{"compound": "Ge4Se3S", "space_group": "R3m", "method": "rVV10", "volume [Å3/atom]": 24.1}
{"compound": "lanthanum yttrium oxide (La3YO6)", "space_group": "P3m1, trigonal", "system": "neutral V_O defect (site 3 of 6), 30-atom cell", "method": "DFT-PBE", "theoretical largest energy gap near the Fermi level [eV]": 2.829, "theoretical electronic gap between occupied and empty levels [eV]": 0.739}
{"compound": "W2Mo", "space_group": "P-3m1", "system": "(10-10) surface, 7.7 Å film", "method": "EAM (force field)", "E_surf [J/m²]": 2.99}
{"compound": "InGaZnO4", "space_group": "R3m", "system": "neutral O vacancy (next to 3 In and 1 Zn), 28-atom cell", "experiment": "undoped InGaZnO4 (phase not stated): band gap 3.4 eV", "method": "DFT-PBE", "theoretical largest energy gap near the Fermi level [eV]": 1.095, "theoretical electronic gap between occupied and empty levels [eV]": 1.095}